Simulation summary

Ti2V4MoWSi4 (Cm) by HSE06 hybrid DFT -> atomic volume 13.8 Å³/atom
MgSnAs2O8 (C2/m) by GGA-PBEsol -> atomic volume 12.4 Å³/atom